Al_Hf in the TiN(001)–m-HfO2(010)–TiN(001) capacitor stack with 3.7 surplus O per nm² (8.4 Å from the electrode's outer plane at interface 1, in the monoclinic HfO2, at a site bonded to 7 O, 9.4×10¹³ per cm²) was studied in r²SCAN (remark: one site in one model; not checked against measurements), where its formation energy at the electrode's Fermi level, against fcc Al and hcp Hf equals 2.69 eV.